Calculated properties

## LuYAl₂O₆ in R32, rhombohedral
PBEsol results
V/N: 9.9 Å³ per atom

## Ge₅SnO₆, 2D form
r²SCAN results
conduction-band effective mass: 0.88 mₑ

## Mn₃Co₃Pt₂ in P4mm, tetragonal, [110] axis strained uniaxially by -1.2%
r²SCAN results
remark: not the ground state
density of states within about 0.2 eV of the Fermi energy: 0.542 states/eV per atom
spin polarization near the Fermi level: -36.28 %
highest spin magnetic moment among all atomic sites: 3.833 Bohr magnetons

## LiGd5Te8 in I-4
PBE+U results
highest spin magnetic moment among all atomic sites: 6.900 Bohr magnetons